DFT results

compound; space group; method; result; lab value
orthorhombic WMoS4; Cmmm, orthorhombic; r²SCAN; "density 6.118 g/cm³; mean distance to the nearest neighbour 2.376 Å; lattice constant a 8.251 Å; lattice constant b 8.252 Å; lattice constant c 3.253 Å; mean distance from S to its 3 nearest neighbours 2.385 Å"; -
rhombohedral ScInGa2O6; R3, rhombohedral; r²SCAN; "density 6.031 g/cm³; mean distance to the nearest neighbour 1.973 Å; lattice constant a 5.225 Å; lattice constant c 13.81 Å; mean distance from In to its 6 nearest neighbours 2.183 Å; mean distance from Ga to its 6 nearest neighbours 2.023 Å"; -
rhombohedral Cs4SnTe3S; R3m, rhombohedral; PBEsol; "density 4.313 g/cm³; mean distance to the nearest neighbour 3.077 Å; lattice constant a 10.79 Å; lattice constant c 12.20 Å; mean distance from S to its nearest neighbour 2.388 Å; mean distance from Te to its nearest neighbour 2.781 Å"; -
rhombohedral Y4Hf3SnO14; R-3m, rhombohedral; r²SCAN; "density 7.221 g/cm³; mean distance to the nearest neighbour 2.110 Å; lattice constant a 7.382 Å; lattice constant c 18.04 Å; mean distance from Hf to its 6 nearest neighbours 2.059 Å"; -
rhombohedral Cd2MgZnSn4O12; R3, rhombohedral; PBE; "density 6.439 g/cm³; mean distance to the nearest neighbour 2.094 Å; lattice constant a 5.466 Å; lattice constant c 29.34 Å; mean distance from Zn to its 3 nearest neighbours 2.088 Å; mean distance from Mg to its 3 nearest neighbours 2.101 Å"; -
cubic Ag3AuCd4Sb4; P-43m, cubic; PBE; "density 8.102 g/cm³; mean distance to the nearest neighbour 2.890 Å; lattice constant a 6.684 Å; mean distance from Au to its 8 nearest neighbours 2.896 Å; mean distance from Ag to its 8 nearest neighbours 2.894 Å"; -
rhombohedral RbKSeBr3Cl3; R3m, rhombohedral; r2SCAN+D3(BJ); "density 3.458 g/cm³; mean distance to the nearest neighbour 2.697 Å; lattice constant a 7.215 Å; lattice constant c 35.13 Å; mean distance from K to its 9 nearest neighbours 3.548 Å; mean distance from Rb to its 9 nearest neighbours 3.562 Å"; -
trigonal Cs2ZnCdCl3Br3; P3m1, trigonal; PBE; "density 3.880 g/cm³; mean distance to the nearest neighbour 2.831 Å; lattice constant a 7.676 Å; lattice constant c 6.623 Å; mean distance from Cd to its 6 nearest neighbours 2.727 Å; mean distance from Zn to its 6 nearest neighbours 2.596 Å"; -
monoclinic InGa2AlSb3As; Cm, monoclinic; r²SCAN; "density 5.178 g/cm³; mean distance to the nearest neighbour 2.590 Å; lattice constant a 14.43 Å; lattice constant b 4.336 Å; lattice constant c 7.509 Å; β of the conventional cell 99.97 °"; -
trigonal Pd4TeSe7; P3m1, trigonal; PBEsol; "density 7.721 g/cm³; mean distance to the nearest neighbour 2.529 Å; lattice constant a 7.578 Å; lattice constant c 4.784 Å; mean distance from Te to its 3 nearest neighbours 2.646 Å; mean distance from Se to its 3 nearest neighbours 2.525 Å"; -
orthorhombic Hf3ZrGa2; Fmm2, orthorhombic; r²SCAN; "density 10.77 g/cm³; mean distance to the nearest neighbour 2.785 Å; lattice constant a 5.290 Å; lattice constant b 9.483 Å; lattice constant c 9.420 Å; mean distance from Zr to its 5 nearest neighbours 2.867 Å"; -
monoclinic InGaSc4N6; Cm, monoclinic; PBEsol; "density 4.739 g/cm³; mean distance to the nearest neighbour 2.073 Å; lattice constant a 11.14 Å; lattice constant b 3.610 Å; lattice constant c 7.818 Å; β of the conventional cell 91.11 °"; -
In2AlGaO6; Pm; PBE; "density 6.045 g/cm³; mean distance to the nearest neighbour 1.973 Å; lattice constant a 5.742 Å; lattice constant b 3.313 Å; lattice constant c 6.391 Å; β of the conventional cell 107.4 °"; -
B2 AlCo; Pm-3m, cubic; PBEsol; "density 6.344 g/cm³; mean distance to the nearest neighbour 2.444 Å; mean distance from Al to its 8 nearest neighbours 2.444 Å"; density 6.14 g/cm³ (B2, from lattice parameters)
orthorhombic Cs2CoS2; Ibam, orthorhombic; PBE; "density 3.975 g/cm³; mean distance to the nearest neighbour 2.794 Å; lattice constant a 7.381 Å; lattice constant b 13.93 Å; lattice constant c 6.318 Å; mean distance from Co to its 4 nearest neighbours 2.331 Å"; -
orthorhombic In6AlGaTe8; Amm2, orthorhombic; r²SCAN; "density 5.680 g/cm³; mean distance to the nearest neighbour 2.841 Å; lattice constant a 12.25 Å; lattice constant b 12.32 Å; lattice constant c 7.002 Å; mean distance from Ga to its 4 nearest neighbours 2.660 Å"; -
rhombohedral GaSc2InO6; R3, rhombohedral; PBEsol; "density 5.382 g/cm³; mean distance to the nearest neighbour 2.021 Å; lattice constant a 5.289 Å; lattice constant c 14.15 Å; mean distance from In to its 6 nearest neighbours 2.196 Å; mean distance from Sc to its 6 nearest neighbours 2.121 Å"; -
Sb4SeS3I4; Pm; PBE+D3(BJ); "density 5.519 g/cm³; mean distance to the nearest neighbour 2.738 Å; lattice constant a 8.485 Å; lattice constant b 4.069 Å; lattice constant c 10.19 Å; β of the conventional cell 90.61 °"; -
trigonal In3AlB2N6; P31m, trigonal; PBE; "density 5.762 g/cm³; mean distance to the nearest neighbour 1.771 Å; lattice constant a 5.470 Å; lattice constant c 5.305 Å; mean distance from Al to its 4 nearest neighbours 2.028 Å; mean distance from B to its 4 nearest neighbours 1.731 Å"; -
orthorhombic Ta2V2CN3; Fmm2, orthorhombic; PBE; "density 10.72 g/cm³; mean distance to the nearest neighbour 2.140 Å; lattice constant a 5.570 Å; lattice constant b 5.799 Å; lattice constant c 9.936 Å; mean distance from N to its 6 nearest neighbours 2.171 Å"; -
L12 Pd3Pt; Pm-3m; PBEsol; "density 14.61 g/cm³; mean distance to the nearest neighbour 2.744 Å; lattice constant a 3.881 Å; mean distance from Pd to its 12 nearest neighbours 2.744 Å; mean distance from Pt to its 12 nearest neighbours 2.744 Å"; -
TiSi2O6; C2; PBEsol; "density 2.503 g/cm³; mean distance to the nearest neighbour 1.647 Å; lattice constant a 9.404 Å; lattice constant b 4.964 Å; lattice constant c 5.688 Å; β of the conventional cell 91.40 °"; -
monoclinic YGaSc2Al2N6; C2, monoclinic; PBE; "density 4.891 g/cm³; mean distance to the nearest neighbour 2.099 Å; lattice constant a 5.388 Å; lattice constant b 9.556 Å; lattice constant c 5.381 Å; β of the conventional cell 108.7 °"; -
Y4Bi2NbSbO14; C2/m; PBE; "density 6.478 g/cm³; mean distance to the nearest neighbour 2.124 Å; lattice constant a 13.25 Å; lattice constant b 7.493 Å; lattice constant c 7.667 Å; β of the conventional cell 125.3 °"; -